We ran RPBE//r2SCAN+rVV10 on the reaction GaBr2* + F* + SiBr4(g) → GaBr3* + SiFBr3(g) at a top Ga atom (originally bonded to 5 F) on fivefold site of GaF3(01-12) (surface area of 2.01 nm² per cell) (remark: not checked against measurements; a state may be metastable) and found that its reaction energy of the ligand's uptake is -0.55 eV.

We ran ωB97M-V//r2SCAN+rVV10 on the reaction AlH* + F* + H2(g) → AlH2* + HF(g) at a top Al atom (originally bonded to 6 F) on 6-coordinate surface site on α-AlF3(01-12) (surface area of 1.92 nm² per cell) (remark: not checked against measurements) and found that its reaction energy of the ligand's uptake is 2.26 eV.

We ran ωB97M-V//r2SCAN+rVV10 on the reaction ZnI* + Cl* + HI(g) → ZnI2* + HCl(g) at a top Zn atom (originally bonded to 4 Cl) on (100) facet of δ-ZnCl2 (surface area of 1.82 nm² per cell) (remark: not checked against measurements) and found that its reaction energy of the ligand's uptake is -0.19 eV.

When the reaction AlCl3(CO)* + CO(g) → AlCl3(CO)2* at a top Al atom (originally bonded to 3 O) on bare α-Al2O3(0001) (1.37 nm² cell) is calculated with r2SCAN+rVV10 (remark: not checked against measurements; a state may be metastable; the last uptake includes an O atom's return to its site), the reaction energy of the ligand's uptake is -0.23 eV.

When the reaction Zr(Me2amd)2* + F* + H(Me2amd)(g) → Zr(Me2amd)3* + HF(g) (Me2amd = N,N'-dimethylacetamidinate) at a top Zr atom (originally bonded to 6 F; already out on the surface, 6.4 Å from its lattice site) on fluorinated m-ZrO2(-111) with 18.0 F/nm² (restructured surface, 1.33 nm² supercell) is calculated with r2SCAN+rVV10 (remark: not checked against measurements; includes a rearrangement of the surface; the surface has many rebuilt forms, and lower ones may exist; the surface is metastable, as it has a lower form), the reaction energy of the ligand's uptake is 0.50 eV.

We ran r2SCAN+rVV10 on the reaction Li* + F* + CH3SH(g) → Li(SCH3)* + HF(g) at a top Li atom (originally bonded to 5 F) on LiF surface with (100) orientation (surface area of 1.18 nm² per cell) (remark: not checked against measurements) and found that its reaction energy of the ligand's uptake is 1.55 eV.

When the reaction Ti(HCOO)3* + F* + HCOOH(g) → Ti(HCOO)4* + HF(g) at a top Ti atom (originally bonded to 4 O and 2 F) on fluorinated anatase TiO2(101) at 10.3 F/nm² (surface area of 1.16 nm² per cell) is calculated with rev-vdW-DF2//r2SCAN+rVV10 (remark: not checked against measurements), the reaction energy of the ligand's uptake is 0.36 eV.

When the reaction Ga(acnac)2* + F* + Hacnac(g) → Ga(acnac)3* + HF(g) (acnac = 4-iminopent-2-en-2-olate) at a top Ga atom (originally bonded to 3 F and 2 O) on fluorinated β-Ga2O3(010) with 11.6 F/nm² (surface area of 1.37 nm² per cell) is calculated with ωB97M-V//r2SCAN+rVV10 (remark: not checked against measurements; a state may be metastable; the surface is metastable, as it has a lower form), the reaction energy of the ligand's uptake is -0.37 eV.

We ran r2SCAN+rVV10 on the reaction Sc(C2H5)* + F* + C2H6(g) → Sc(C2H5)2* + HF(g) at a top Sc atom (originally bonded to 5 F) on ScF3(100) at its fivefold site (1.62 nm² cell) (remark: not checked against measurements; includes a rearrangement of the surface) and found that its reaction energy of the ligand's uptake is 2.40 eV.

We ran RPBE//r2SCAN+rVV10 on the reaction Hf* + en(g) → Hf(en)* (en = ethylenediamine) at a top Hf atom (originally bonded to 6 F; already out on the surface, 6.3 Å from its lattice site) on fluorinated m-HfO2(-111) with 18.3 F/nm² (restructured surface, 1.31 nm² supercell) (remark: not checked against measurements; includes a rearrangement of the surface; the surface has many rebuilt forms, and lower ones may exist; the surface is metastable, as it has a lower form) and found that its reaction energy of the ligand's uptake is -1.13 eV.

We ran RPBE//r2SCAN+rVV10 on the reaction Sn(SCH3)2* + F* + CH3SH(g) → Sn(SCH3)3* + HF(g) at a top Sn atom (originally bonded to 5 O and 1 F) on fluorinated rutile SnO2(110) (9.3 F/nm²) (surface area of 1.29 nm² per cell) (remark: not checked against measurements; a state may be metastable; sensitive to the slab's thickness) and found that its reaction energy of the ligand's uptake is 0.09 eV.

We ran HSE06-D3(BJ)//r2SCAN+rVV10 on the reaction Hf(C2H5)3* + F* + Zn(C2H5)2(g) → Hf(C2H5)4* + ZnF(C2H5)(g) at a top Hf atom (originally bonded to 6 F) on amorphous HfF4 (1.39 nm² cell) (remark: not checked against measurements; one site of one small amorphous model) and found that its reaction energy of the ligand's uptake is 2.29 eV.